Calculated properties

## HfZrGe4Si2O16 in C2/m, (001) plane strained biaxially by -1.5%
GGA-PBEsol results
first-shell Ge bond distance (max.): 1.914 Å
strain perpendicular to the (001) plane: 1.621 %

## PtNi3Ge2Si2 in Pm, ε_[010] = +0.5%, uniaxial
GGA-PBEsol results
first-shell Ge bond distance (max.): 2.894 Å
mean transverse strain ε_trans: -0.199 %

## barium monogermanide in Cmcm, ε_[001] = -2%, uniaxial
GGA-PBEsol results
first-shell Ge bond distance (max.): 2.593 Å
mean transverse strain ε_trans: 0.413 %

## GeSiN2O in Cm, ε_[010] = -1.5%, uniaxial
GGA-PBE results
first-shell Ge bond distance (max.): 1.860 Å
mean transverse strain ε_trans: 0.345 %

## Co8SiGe3 in Imm2
GGA-PBEsol results
first-shell Ge bond distance (max.): 2.587 Å

## RuPtGeSi in P21, (010) plane strained biaxially by +1.5%
GGA-PBE results
first-shell Ge bond distance (max.): 3.203 Å
strain perpendicular to the (010) plane: -1.682 %

## CoGe2 in Cmce, at 8 GPa
GGA-PBEsol results
first-shell Ge bond distance (max.): 2.936 Å
volume change: -4.706 %

## ZrGe2SiO8 in Cmmm, (001) plane strained biaxially by +1.6%
GGA-PBEsol results
first-shell Ge bond distance (max.): 1.939 Å
strain perpendicular to the (001) plane: -0.918 %

## ZrVSiGe in Pmm2, -1.2% biaxial strain in the (001) plane
GGA-PBEsol results
first-shell Ge bond distance (max.): 2.857 Å
strain perpendicular to the (001) plane: 1.838 %

## Ge4SSe2Te in Pm, (001) plane strained biaxially by +1%
rev-vdW-DF2 results
first-shell Ge bond distance (max.): 2.830 Å
strain perpendicular to the (001) plane: -0.506 %

## IrNiGeSi in Pmc21, ε_[010] = -0.5%, uniaxial
GGA-PBEsol results
first-shell Ge bond distance (max.): 2.768 Å
mean transverse strain ε_trans: 0.197 %

## CoNi2GeSi2 in Pm, (001) plane strained biaxially by -1.5%
GGA-PBEsol results
first-shell Ge bond distance (max.): 2.689 Å
strain perpendicular to the (001) plane: 2.324 %

## Ge3Si3N8 in Imm2, -0.75% biaxial strain in the (001) plane
GGA-PBEsol results
first-shell Ge bond distance (max.): 2.008 Å
strain perpendicular to the (001) plane: 0.599 %

## Si8C7Ge in Pm, ε_[010] = +1.5%, uniaxial
GGA-PBEsol results
first-shell Ge bond distance (max.): 2.241 Å
mean transverse strain ε_trans: -0.273 %

## Sn3GeO8 in Pmmm, (001) plane strained biaxially by -0.5%
GGA-PBEsol results
first-shell Ge bond distance (max.): 1.981 Å
strain perpendicular to the (001) plane: 0.164 %

## Ge2SiN4 in Cc, (100) plane strained biaxially by +1.5%
GGA-PBEsol results
first-shell Ge bond distance (max.): 1.880 Å
strain perpendicular to the (100) plane: -1.102 %

## Pd2Ni2GeSi3 in Pm, (001) plane strained biaxially by -1.5%
GGA-PBE results
first-shell Ge bond distance (max.): 2.658 Å
strain perpendicular to the (001) plane: 1.670 %

## Ti3GeO8 in Pm, ε_[010] = -2%, uniaxial
GGA-PBEsol results
first-shell Ge bond distance (max.): 1.887 Å
mean transverse strain ε_trans: 0.325 %

## SnGe in Cm, -0.5% biaxial strain in the (001) plane
GGA-PBE results
first-shell Ge bond distance (max.): 3.363 Å
strain perpendicular to the (001) plane: 0.523 %

## Ge3Si5 in Cm, at 2 GPa
r²SCAN results
first-shell Ge bond distance (max.): 2.425 Å
volume change: -2.133 %

## GeSi2O6 in C2, (001) plane strained biaxially by +1.2%
GGA-PBEsol results
first-shell Ge bond distance (max.): 1.742 Å
strain perpendicular to the (001) plane: -0.363 %

## Si3Ge5 in Pmm2, (100) plane strained biaxially by +1.5%
r²SCAN results
first-shell Ge bond distance (max.): 2.473 Å
strain perpendicular to the (100) plane: -0.580 %

## HfNbGe4 in F222, (001) plane strained biaxially by +3%
GGA-PBE results
first-shell Ge bond distance (max.): 3.459 Å
strain perpendicular to the (001) plane: -1.306 %

## germanium difluoride in Pnma
PBE+D3(BJ) results
first-shell Ge bond distance (max.): 1.999 Å

## FeNiGe2 in Pmc21, -0.75% biaxial strain in the (001) plane
GGA-PBE results
first-shell Ge bond distance (max.): 2.818 Å
strain perpendicular to the (001) plane: 0.818 %

## Ni4Si3Ge in Pm, (010) plane strained biaxially by -1.2%
GGA-PBEsol results
first-shell Ge bond distance (max.): 2.726 Å
strain perpendicular to the (010) plane: 1.638 %

## KGe3P3 in Pmc21
LDA results
first-shell Ge bond distance (max.): 2.508 Å

## Pt3Ni3Ge2Si in Pm, (001) plane strained biaxially by -4.5%
GGA-PBEsol results
first-shell Ge bond distance (max.): 2.779 Å
strain perpendicular to the (001) plane: 6.140 %

## IrPtGe2 in Pmc21, (010) plane strained biaxially by -2.4%
GGA-PBE results
first-shell Ge bond distance (max.): 2.954 Å
strain perpendicular to the (010) plane: 2.670 %

## Sn2GeSi3N8 in Pm, (001) plane strained biaxially by +0.75%
GGA-PBEsol results
first-shell Ge bond distance (max.): 1.825 Å

## PtNiGe2 in Pmc21, ε_[010] = +2.4%, uniaxial
GGA-PBEsol results
first-shell Ge bond distance (max.): 2.903 Å
mean transverse strain ε_trans: -0.751 %

## ZrGeSi4N8 in Pm, ε_[001] = +3%, uniaxial
GGA-PBE results
first-shell Ge bond distance (max.): 1.928 Å
mean transverse strain ε_trans: -0.908 %